ditellurium pentoxide (P21) was studied in HSE06, where its largest eigenvalue of the κl tensor at room temperature (HSE06 + BTE) equals 8.66 W/(m·K).
Within r2SCAN, YRh6P4 (P-6) is found to have a density ρ of 8.76 g/cm^3, a decomposition energy (negative if stable) of 47 meV atom⁻¹, an E_coh of 5.56 eV/atom and a DOS(EF) of 0.39 per eV per atom.
Within r2SCAN+rVV10, BaCdSbP (I4/mmm) is found to have an elastic shear modulus of 32 GPa and an E of 79 GPa.
Within G0W0@r2SCAN, before the exciton, beta′-molybdic oxide is found to have a theoretical Eg (G0W0, no excitonic correction) of 3.08 eV.